First-principles data

Ag4Ta3NbO12 (space group Im-3m)
functional: DFT-HSE06
calculated VBM–CBM gap: 3.27 eV